Computed values

freestanding HfO₂ membrane with (100) faces and 6 cation layers, derived from the monoclinic P21/c polymorph, with 2 HCl taken up on each face per 27 Å² cell | r²SCAN on r²SCAN+rVV10 geometries (remark: not checked against measurements) | surface energy (mean of both faces, relative to the crystal and free HCl at 0 K): -0.1 J/m² | energy relative to the bulk monoclinic (P21/c) phase and free HCl at 0 K: -35.1 meV per cation | energy change from the bare film (per HCl taken up, negative if favorable): -1.773 eV
freestanding ZrO₂ membrane with (1̄11) faces and 5 cation layers, derived from the monoclinic P21/c polymorph, with 3 NH3 taken up on each face per 44 Å² cell | one-shot HSE06 on r²SCAN+rVV10 orbitals and geometries (remark: not checked against measurements) | surface energy (mean of both faces, relative to the crystal and free NH3 at 0 K): 0.3 J/m² | energy relative to the bulk monoclinic (P21/c) phase and free NH3 at 0 K: 78.8 meV per cation | energy change from the bare film (per NH3 taken up, negative if favorable): -0.701 eV
unsupported (001) nanosheet comprising 4 cationic layers of t-Hf₀.₅Zr₀.₅O₂ (P42/nmc), indexed on a 3.6 × 3.6 × 5.2 Å cell, Hf and Zr in alternate planes, bare | LDA on r²SCAN+rVV10 geometries (remark: not checked against measurements; it may have no barrier to the lower form; only metastable) | surface energy (mean of both faces): 1.7 J/m² | energy relative to the bulk monoclinic (P21/c) phase: 758.4 meV per cation | magnitude of the difference between its faces' vacuum levels: 0.00 eV
(210)-oriented hafnium monosilicide surface (Pnma), outer planes as cut: Hf2/Si2/Si2/Hf2 at depths of 0.0/0.2/1.9/2.0 Å, axes: 6.9 × 3.8 × 5.2 Å | rev-vdW-DF2 (remark: not checked against measurements) | surface energy: 2.7 J/m²
isolated slab of 8 cation layers cleaved from bulk α-Al₂O₃ (corundum, R3̄c) along the (011̄2) plane, indexed on a 4.8 × 4.8 × 13.0 Å cell, with 2 H2O taken up on each face per 24 Å² cell | r²SCAN+rVV10 (remark: this method missed its lab check) | surface energy (mean of both faces, relative to the crystal and free H2O at 0 K): -0.3 J/m² | energy change from the bare film (per H2O taken up, negative if favorable): -1.861 eV
a free-standing (112) film of 6 cation layers cut from anatase (I41/amd) TiO2, with 2 H2O taken up on each face per 29 Å² cell | LDA on r²SCAN+rVV10 geometries (remark: the same calculation in r2SCAN+rVV10 missed its lab check) | surface energy (mean of both faces, relative to the crystal and free H2O at 0 K): -0.6 J/m² | energy change from the bare film (per H2O taken up, negative if favorable): -1.552 eV
CoSi2, (221) surface, fluorite structure, unreconstructed, terrace ending in a whole Si-Co-Si layer, vicinal to (111), lowest-energy edge termination in PBEsol at midway chemical potentials, whose least coordinated atom is Co with 6 neighbours, stoichiometric | r²SCAN+rVV10 on rescaled PBEsol geometries (remark: not checked against measurements) | surface energy: 2.1 J/m²
(201)-oriented titanium monosilicide surface (Pnma), outer planes as cut: TiSi/Ti/Ti/TiSi at depths of 0.0/0.6/0.7/1.3 Å, axes: 6.5 × 3.6 × 5.0 Å | RPBE//rev-vdW-DF2 (remark: not checked against measurements) | surface energy (at mid-range chemical potentials): 2.5 J/m²
RhAl (Pm-3m), (111) surface, outer planes as cut: Rh/Al/Rh/Al at depths of 0.0/0.9/1.7/2.6 Å | rev-vdW-DF2 (remark: not checked against measurements) | surface energy (at mid-range chemical potentials): 2.6 J/m² | surface energy (Al-poor limit): 2.2 J/m² | surface energy (Al-rich limit): 3.1 J/m²
isolated AlN(101̄0) slab of 6 cation planes built from the P6_3mc wurtzite phase, 2×1 cell, with 1 H2O taken up on each face per 31 Å² cell | r²SCAN on r²SCAN+rVV10 geometries (remark: the same calculation in r2SCAN+rVV10 missed its lab check) | surface energy (mean of both faces, relative to the crystal and free H2O at 0 K): 0.4 J/m² | energy change from the bare film (per H2O taken up, negative if favorable): -3.861 eV
cubic MgO (110) slab model (rock salt, Fm-3m, 10 cation layers, no substrate), 2×2 cell, with 1 × (3 O replaced by 2 N) on each face per 50 Å² cell | r²SCAN+rVV10 (remark: not checked against measurements) | surface energy (mean of both faces, relative to the crystal and free NH3 and H2O at 0 K): 5.3 J/m² | energy relative to the bulk rock salt (Fm-3m) phase and free NH3 and H2O at 0 K: 822.6 meV per cation | energy change from the bare film (per 3 O replaced by 2 N, taking up NH3 and giving off H2O, negative if favorable): 8.084 eV | magnitude of the difference between its faces' vacuum levels: 0.01 eV | change in ionisation energy from the bare film (from the bulk band edge, mean of both faces): -0.13 eV
(335)-oriented elemental rhodium surface (Fm3̄m), unreconstructed, vicinal to (111) | RPBE on rescaled PBEsol geometries (remark: not checked against measurements) | surface energy: 2.1 J/m²
(102)-oriented Rh₂Si surface (Pnma), outer planes as cut: Rh/Rh/Rh/Rh at depths of 0.0/0.2/0.3/0.5 Å, axes: 5.5 × 3.9 × 7.4 Å | optB88-vdW//rev-vdW-DF2 (remark: not checked against measurements) | surface energy (at mid-range chemical potentials): 2.6 J/m²